Ta$_{2}$C (P$\bar{3}$m1, #164), $\mathrm{F_{i}}$ migration, highest-energy transition state of (001) in-plane migration, F with 3 Ta and 1 C neighbors by r2SCAN => shortest F-Ta distance 1.98 Å, shortest F-C distance 2.44 Å, distance of F from the nearest ideal Ta site 1.78 Å, length of F's hop 1.88 Å